Calculated properties

NbC(100) on top of AlGaAs<sub>2</sub>(112) [zincblende (110)]
functional: r2SCAN+rVV10 with HSE06 band edges
remark: this method failed a lab check: a barrier's change between two metals on one substrate
electron barrier: 1.12 eV
hole barrier: 0.629 eV

Ta<sub>2</sub>AlC(0001) on top of HgCdTe<sub>2</sub>(100) [zincblende (110)]
functional: r2SCAN+rVV10 with HSE06 band edges
remark: this method failed a lab check: a barrier's change between two metals on one substrate
electron barrier: -0.558 eV
hole barrier: 0.991 eV

Fd-3m YNi2(100) on R-3m CaCN2(01-12)
functional: r2SCAN+rVV10 with HSE06 band edges
remark: this method failed a lab check: a barrier's change between two metals on one substrate
electron barrier: 1.87 eV
hole barrier: 2.98 eV

Ir(001) on rock salt-structured LiCl(110)
functional: r2SCAN+rVV10 with HSE06 band edges
electron barrier: 4.07 eV

WSi<sub>2</sub>(001) on top of LaCuO<sub>2</sub>(01-12)
functional: r2SCAN+rVV10 with HSE06 band edges
remark: this method failed a lab check: a barrier's change between two metals on one substrate
electron barrier: 1.16 eV
hole barrier: 2.66 eV

MgB<sub>2</sub>(10-10) on top of t-ZrO<sub>2</sub>(101)
functional: r2SCAN+rVV10 with HSE06 band edges
remark: this method failed a lab check: a barrier's change between two metals on one substrate
electron barrier: 1.30 eV
hole barrier: 4.39 eV

Bi(0001) on X1 oxyorthosilicate-structured La<sub>2</sub>SiO<sub>5</sub>(100)
functional: r2SCAN+rVV10 with HSE06 band edges
electron barrier: 3.20 eV

Fm-3m Cu(110) on Fm-3m HfO2(110)
functional: r2SCAN+rVV10 with HSE06 band edges
remark: this method failed a lab check: a barrier's change between two metals on one substrate
electron barrier: 1.71 eV
hole barrier: 3.72 eV

Rh(111) on fluorite-structured CdF<sub>2</sub>(111)
functional: r2SCAN+rVV10 with HSE06 band edges
electron barrier: 0.848 eV

Pnnm CuSe2(101) on P3m1 CuScS2(11-20)
functional: r2SCAN+rVV10 with HSE06 band edges
remark: this method failed a lab check: a barrier's change between two metals on one substrate
electron barrier: 1.36 eV
hole barrier: 0.489 eV

tetragonal MoO<sub>2</sub>(100) on top of rhombohedral Ga<sub>2</sub>O<sub>3</sub>(01-12)
functional: r2SCAN+rVV10 with HSE06 band edges
remark: this method failed a lab check: a barrier's change between two metals on one substrate
electron barrier: 0.378 eV
hole barrier: 4.26 eV

P63/mmc Ti2AlC(0001) on P4/nmm LaSF(001)
functional: r2SCAN+rVV10 with HSE06 band edges
remark: this method failed a lab check: a barrier's change between two metals on one substrate
electron barrier: -0.382 eV
hole barrier: 2.74 eV

PtGe(001) on top of ZnSe(100)
functional: r2SCAN+rVV10 with HSE06 band edges
remark: this method failed a lab check: a barrier's change between two metals on one substrate
electron barrier: 1.07 eV
hole barrier: 1.27 eV

Pd<sub>2</sub>B(010) on top of Ca<sub>4</sub>Bi<sub>2</sub>O(001)
functional: r2SCAN+rVV10 with HSE06 band edges
remark: this method failed a lab check: a barrier's change between two metals on one substrate
electron barrier: 1.41 eV
hole barrier: -0.484 eV

P-3m1 NiTe2(0001) on Cccm SrGa2Te4(010)
functional: r2SCAN+rVV10 with HSE06 band edges
remark: this method failed a lab check: a barrier's change between two metals on one substrate
electron barrier: 0.587 eV
hole barrier: 0.259 eV

monolayer MoS2 on Ru(0001)
functional: r2SCAN+rVV10 with HSE06 band edges
remark: this method failed a lab check: a barrier's change between two contacts, against spectra
electron barrier: 0.649 eV
hole barrier: 1.43 eV

Ti<sub>3</sub>AlN(100) on top of Li<sub>2</sub>Te(111), lattice match 2
functional: r2SCAN+rVV10 with HSE06 band edges
remark: this method failed a lab check: a barrier's change between two metals on one substrate
electron barrier: 0.728 eV
hole barrier: 2.19 eV

Fd-3m YPt2(111) on P3121 AlPO4(0001)
functional: r2SCAN+rVV10 with HSE06 band edges
remark: this method failed a lab check: a barrier's change between two metals on one substrate
electron barrier: 2.64 eV
hole barrier: 5.20 eV

Ti<sub>6</sub>O(0001) on top of Ba<sub>5</sub>Ta<sub>4</sub>O<sub>15</sub>(0001)
functional: r2SCAN+rVV10 with HSE06 band edges
remark: this method failed a lab check: a barrier's change between two metals on one substrate
electron barrier: 0.432 eV
hole barrier: 3.92 eV

Pm-3m Sc3InN(110) on F-43m SiC(110)
functional: r2SCAN+rVV10 with HSE06 band edges
remark: this method failed a lab check: a barrier's change between two metals on one substrate
electron barrier: 0.693 eV
hole barrier: 1.53 eV

Ag(100) on top of K<sub>2</sub>SiF<sub>6</sub>(111), lattice match 2
functional: r2SCAN+rVV10 with HSE06 band edges
remark: this method failed a lab check: a barrier's change between two metals on one substrate
electron barrier: 4.04 eV
hole barrier: 6.16 eV

ScPd<sub>3</sub>(111) on top of SrMg<sub>2</sub>As<sub>2</sub>(0001), lattice match 2
functional: r2SCAN+rVV10 with HSE06 band edges
remark: this method failed a lab check: a barrier's change between two metals on one substrate
electron barrier: 0.583 eV
hole barrier: 1.27 eV

Fm-3m InTe(100) on P-4m2 AlInP2(100) [zincblende (110)]
functional: r2SCAN+rVV10 with HSE06 band edges
remark: this method failed a lab check: a barrier's change between two metals on one substrate
electron barrier: 1.06 eV
hole barrier: 1.13 eV

Sn(110) on top of AlF<sub>3</sub>(0001)
functional: r2SCAN+rVV10 with HSE06 band edges
remark: this method failed a lab check: a barrier's change between two metals on one substrate
electron barrier: 3.00 eV
hole barrier: 7.74 eV

Fm-3m TiN(100) on Fm-3m BaF2(110)
functional: r2SCAN+rVV10 with HSE06 band edges
remark: this method failed a lab check: a barrier's change between two metals on one substrate
electron barrier: 1.59 eV
hole barrier: 7.25 eV

SiGe(110) with a Fe<sub>3</sub>Ge overlayer
functional: r2SCAN with HSE06 band edges
electron barrier: 0.563 eV
hole barrier: 0.471 eV

V<sub>2</sub>B<sub>3</sub>(010) on top of FeAs<sub>2</sub>(101)
functional: r2SCAN+rVV10 with HSE06 band edges
remark: this method failed a lab check: a barrier's change between two metals on one substrate
electron barrier: 0.542 eV
hole barrier: 0.782 eV

Fm-3m Au(111) on P-62m CaP(10-10)
functional: r2SCAN+rVV10 with HSE06 band edges
remark: this method failed a lab check: a barrier's change between two metals on one substrate
electron barrier: 0.535 eV
hole barrier: 0.491 eV

NiSi(001) on top of Ca<sub>4</sub>As<sub>2</sub>O(001)
functional: r2SCAN+rVV10 with HSE06 band edges
remark: this method failed a lab check: a barrier's change between two metals on one substrate
electron barrier: 0.496 eV
hole barrier: 1.36 eV

PtSn(10-10) on top of AgGaS<sub>2</sub>(101)
functional: r2SCAN+rVV10 with HSE06 band edges
remark: this method failed a lab check: a barrier's change between two metals on one substrate
electron barrier: 1.20 eV
hole barrier: 1.07 eV

PrH<sub>2</sub>(111) on top of CaGeN<sub>2</sub>(101), lattice match 2
functional: r2SCAN+rVV10 with HSE06 band edges
remark: this method failed a lab check: a barrier's change between two metals on one substrate; 4f levels left out
electron barrier: 1.96 eV
hole barrier: 2.05 eV

Ti(0001) on top of YOF(0001), lattice match 2
functional: r2SCAN+rVV10 with HSE06 band edges
remark: this method failed a lab check: a barrier's change between two metals on one substrate
electron barrier: 1.80 eV
hole barrier: 4.86 eV